First-principles data

compound	space group	case	functional	remark	result
ZrO2	P42/nmc	interstitial Zn	DD-RSH-CAM	-	shortest Zn–O separation, defect charge +2 1.97 Å; shortest Zn–O separation, defect charge 0 1.97 Å
SiO2 (amorphous, surface OH: 4.1 nm⁻²)	-	band of the O-H stretch of OH bonded to Si (2 modes per cell) at the reacting site before the step O-H* + Si2Cl6 → O-Si(SiCl3)Cl2* + HCl (SiCl3 = trichlorosilyl), cell area 1.5 nm²	r2SCAN+rVV10	not checked against measurements; one small patch, and a learned potential made the glass	IR intensity per cell with the field normal to the surface 65 km/mol
gaseous GeCl3(NEtMe)⁻	-	doublet, anion of: trichloro(ethylmethylamino)germane	ωB97X-D3(BJ)	-	Hirshfeld charge on Ge 0.29 e; least positive Hirshfeld partial charge among the chlorine atoms -0.35 e; max. Hirshfeld charge on one Cl atom -0.29 e; Hirshfeld charge of the ethylmethylamido group -0.32 e; Hirshfeld Nα − Nβ for the Ge atom 0.44; minimum stockholder (Hirshfeld) spin population at an individual Cl atom 0.08
4H-SiC	P63mc	interstitial B, net spin 0 μB at charge +1 and 1 μB at charge 0, in a metastable form at charge +1	HSE06	one charge is never the lowest (negative U); such values missed their lab check	structural relaxation energy of the q = +1 state from the atomic positions of the q = 0 state 0.56 eV; Huang–Rhys factor in charge state +1, starting from the geometry of charge state 0 10; effective vibrational energy ħΩ of the charge +1 state along the +1/0 configuration coordinate 50 meV; structural relaxation energy of the q = 0 state from the atomic positions of the q = +1 state 0.44 eV; Huang–Rhys factor in charge state 0, starting from the geometry of charge state +1 8.0; effective vibrational energy ħΩ of the charge 0 state along the +1/0 configuration coordinate 49 meV
system of two uncharged Pd atoms in free space	-	pair energy minus the sum of the isolated-atom energies, lowest state found	scalar-relativistic ωB97M-V	not checked against measurements	potential energy of interaction with the atoms 1.4 Å apart 36.80 eV; potential energy of interaction with the atoms 1.5 Å apart 23.24 eV; potential energy of interaction with the atoms 1.6 Å apart 14.59 eV; potential energy of interaction with the atoms 1.8 Å apart 5.675 eV; potential energy of interaction with the atoms 2 Å apart 1.948 eV; potential energy of interaction with the atoms 2.2 Å apart 0.268 eV
the gas-phase dissociative ionization e⁻ + SnH3Ph → SnH3⁺ + Ph + 2 e⁻	-	-	ωB97M-V//ωB97X-D3(BJ)	not checked against measurements	0 K thermochemical threshold energy 10.87 eV
O vacancy at the 180° domain boundary on the (010) plane in polar Pca2₁ HfO2	-	same tetragonal distortion in both domains, no polar-layer offset, q = +2, defect at nonpolar parent coordinates (0.25, 0.75, 0.25), 3-coordinate O site, 106 Å² of DW per defect, DW motion without O leaving its cation tetrahedron	HSE06 on r2SCAN+rVV10 geometries	not checked against measurements; a lower form on the path isn't counted; uncorrected for its images' field, which can attract the wall	migration barrier for the domain-wall step through the defect, easier direction 0.048 eV; domain-wall step barrier through the defect, harder direction 0.050 eV; largest overall uphill energy for the domain wall to get past the defect, easier of the two directions 0.841 eV; largest overall uphill energy for the domain wall to get past the defect, harder of the two directions 0.854 eV
W_In + H near the interface of amorphous Al2O3 on amorphous In3GaZn2O8	-	6.5 Å into the a-In3GaZn2O8 from interface 1	HSE06	one site in one model; not checked against measurements	energy change on passivation, atoms exchanged with H2 molecules, Fermi level at midgap of amorphous In3GaZn2O8 (negative if exothermic) -1.17 eV
a-InZnO (In:Zn = 1:1)	-	O atom (neighbours In at 2.05 Å (which has 5 O), In at 2.09 Å (5 O), In at 2.18 Å (6 O); 2.54 Å from the defect) at an O vacancy (charge 0; the missing O was bonded to 4 In; nearest metals In at 1.9 Å, In at 2.1 Å, In at 2.2 Å, In at 2.4 Å and Zn at 3.5 Å)	HSE06 ΔSCF on r2SCAN geometries	not checked against measurements; a learned potential made the glass; it may ionize in a larger cell	O 1s chemical shift in binding energy, referenced to the average of all O sites in the defect-free film -0.15 eV
Ga-doped polar orthorhombic ZrO2 (Pca2₁) with Ga on 6.25% of cation sites and charge-compensating vacancies on 1.56% of O sites	-	(001) film, in-plane biaxial strain -2%, a single quasi-random Zr30Ga2O63 configuration	r2SCAN+rVV10	not checked against measurements	unit-cell edge length a 5.156 Å; lattice parameter b 4.950 Å; lattice parameter c 5.143 Å
elementary step CH2CC* + O* → CHCC* + OH* on W(110)	-	-	optB88-vdW//rev-vdW-DF2	the same calculation in rev-vdW-DF2 missed its lab check	activation barrier with respect to the separately adsorbed reactants 1.76 eV
zinc-blende BP	F-43m	Cr-on-B substitution (Cr_B), 1 × 10^20 defects per cm^3, each with charge +1 and 2 unpaired electrons, no phonon scattering by free carriers	r2SCAN + T-matrix and Boltzmann transport	this method missed its lab check on dopants that give free carriers; leaves out scattering by the defect's spin or reorientation	average phonon-defect scattering rate at 1.5 THz due to the mass difference only 0.065 ns⁻¹; average phonon-defect scattering rate at 2 THz due to the mass difference only 0.22 ns⁻¹; average phonon-defect scattering rate at 3 THz due to the mass difference only 1.4 ns⁻¹; average phonon-defect scattering rate at 4 THz due to the mass difference only 6.8 ns⁻¹; average phonon-defect scattering rate at 6 THz due to the mass difference only 130 ns⁻¹; average phonon-defect scattering rate at 8 THz due to the mass difference only 82 ns⁻¹